- 4H-silicon carbide, F-Sc pair (Fᵢ–Sc_Si), 4H polytype, charge +1, spin 1/2, on the quasi-cubic site of Si, about Cs symmetry, nucleus: Sc with 1 F at 1.88 Å, 4 C at 2.06 to 2.20 Å and 3 Si at 2.60 Å, part of the defect, 2.17 Å from the atom with the most spin: r²SCAN on HSE06 geometries (remark: not checked against measurements) quadrupole coupling eQVzz/h of ⁴⁵Sc -23.3 MHz